Calculated properties

With r2SCAN+rVV10, we obtain for Si(OEt)4 adsorbed on bare anatase TiO2(101) (coverage 0.52 per nm², intact) (remark: not checked against measurements; at best metastable, as a reacted form is lower in r2SCAN+rVV10) an adsorption energy E_ads (negative = exothermic) of -1.75 eV.